Simulation summary

With r²SCAN+D3(BJ), we obtain for Hg3As2Cl2 (P-1, no. 2) an effective mass of electrons of 0.30 m_0. Calculations on AgMgCsO2 (Cmme, no. 67) with r2SCAN yield an effective mass of electrons of 0.71 m_0. Calculations on TaLaSr2O6 (C2/m, no. 12) with PBEsol yield an effective mass of electrons of 0.76 m_0. With PBEsol, we obtain for Al2GaInSb4 (Cm, no. 8) an effective mass of electrons of 0.04 m_0. With MGGAC, we obtain for PbHf2GeO8 (Cmmm, no. 65) an effective mass of electrons of 0.33 m_0. Calculations on Sn2TiO4 (P-3m1) with BEEF-vdW yield an effective mass of electrons of 1.93 m_0. Calculations on Bi4Se4ICl3 (Cm) with rVV10 yield an effective mass of electrons of 0.33 m_0. Calculations on HfGa2ZnN4 (I-42m, no. 121) with PBEsol yield an effective mass of electrons of 0.36 m_0. Calculations on K2TeBr4I2 (I4/m, no. 87) with HSE06 yield an effective mass of electrons of 0.64 m_0. With PBEsol, we obtain for RbZnI3 (Cmc21) an effective mass of electrons of 0.30 m_0. With PBEsol, we obtain for Pb3ZnSeTe3 (Cm) an effective mass of electrons of 0.17 m_0. With PBEsol, we obtain for Cd2Zn2S3Se (P3m1) an effective mass of electrons of 0.12 m_0. Calculations on Al2Si2SO5 (Cm) with HISS yield an effective mass of electrons of 0.95 m_0. With r2SCAN, we obtain for YNaSeTe (R3m, no. 160) an effective mass of electrons of 0.50 m_0. Calculations on sodium gallium hydride (F-43m, no. 216) with WC yield an effective mass of electrons of 0.47 m_0. With PBEsol, we obtain for SnSrN2 (I-42d, no. 122) an effective mass of electrons of 0.22 m_0. With r²SCAN-L, we obtain for PbHfGe2O8 (C2/m, no. 12) an effective mass of electrons of 0.30 m_0. Calculations on Na2ZnMgF6 (Fm-3m, no. 225) with HSE06 yield an effective mass of electrons of 0.54 m_0. With TASK, we obtain for Rb3KSe2 (P-4m2) an effective mass of electrons of 0.41 m_0. Calculations on SnHfSi2O8 (P2/m) with N12 yield an effective mass of electrons of 0.62 m_0. Calculations on MgCd2STe2 (P3m1) with N12 yield an effective mass of electrons of 0.12 m_0. Calculations on RbLiNa2SeS (Imm2) with r²SCAN+SOC yield an effective mass of electrons of 0.32 m_0. Calculations on SrMg2F6 (P-31m) with r²SCAN+D3(BJ) yield an effective mass of electrons of 0.54 m_0. Calculations on Zn3PbTeSSe2 (Cm, no. 8) with OFR2 yield an effective mass of electrons of 0.25 m_0. Calculations on GaAlZnSe3Te (P1, no. 1) with PBEsol yield an effective mass of electrons of 0.16 m_0. With PBEsol, we obtain for Fr2NaAlF6 (Fm-3m) an effective mass of electrons of 0.39 m_0. With LAK, we obtain for PdCa2H4 (I4/mmm, no. 139) an effective mass of electrons of 0.27 m_0. With r2SCAN, we obtain for PbCsSbBr6 (P312, no. 149) an effective mass of electrons of 0.73 m_0. Calculations on RhAcH6 (R-3m, no. 166) with WC yield an effective mass of electrons of 0.50 m_0. With r²SCAN+D3(BJ), we obtain for Bi3SbS4Te2 (Pm, no. 6) an effective mass of electrons of 0.20 m_0. With HISS, we obtain for LiRbTeF6 (P312, no. 149) an effective mass of electrons of 1.14 m_0. With N12, we obtain for GaInZnTe2Se2 (C2, no. 5) an effective mass of electrons of 0.11 m_0.